DFT results

## near-interfacial V_O in an amorphous La2O3/SiO2 bilayer, both layers amorphous, within a-SiO2, 1.6 Å beyond interface 1, first shell of 2 Si
TASK results
remark: one site in one model; shallow levels aren't counted; the defect moves or rebonds away from this site
most stable defect charge state with the Fermi energy at the amorphous La2O3 valence-band edge: 2 e
most stable charge state when E_F lies at the CBM of a-La2O3: 0.00 e